DFT results

| Formula | Symmetry | System | Method | Remark | Isotropic ³⁵Cl hyperfine coupling a [MHz] | Axial ³⁵Cl hyperfine coupling b (A∥ = a + 2b) [MHz] |
|---|---|---|---|---|---|---|
| zinc-blende GaAs | F-43m | Cl on As's site, charge +1, spin 1/2, about C3v symmetry, nucleus: Cl with 3 Ga at 2.58 to 2.60 Å, part of the defect, 3.04 Å from the atom with the most spin | DD-PBE0 on HSE06 geometries | this charge is never the stable one; the isotropic part lacks core polarization | 135 | 5.90 |
| 4H-CSi | - | Cl_C-v_Si pair, 4H polytype, charge +1, spin 1, on the hexagonal site of Si and the quasi-cubic site of C, about Cs symmetry, nucleus: Cl with 3 Si at 2.26 to 2.29 Å, part of the defect, 3.05 Å from the atom with the most spin | DD-PBE0 on HSE06 geometries | the isotropic part lacks core polarization | -8.25 | -0.15 |
| alpha-Al2O3 | R-3c | Cl_O-v_Al pair, charge +1, spin 1/2, about C1 symmetry, nucleus: Cl with 1 O at 1.67 Å and 2 Al at 2.55 to 2.57 Å, part of the defect, 2.26 Å from the atom with the most spin | DD-PBE0 on HSE06 geometries | the ground state is unsure; the isotropic part lacks core polarization | 91.1 | 36.5 |
| c-Si | - | Cl_Si center, charge +2, spin 1/2, about C2v symmetry, nucleus: Cl with 2 Si at 2.39 to 2.47 Å, part of the defect, 2.97 Å from the atom with the most spin | HSE | the isotropic part lacks core polarization; in a test radical the isotropic part was over 25% off the all-electron value | 253 | -0.66 |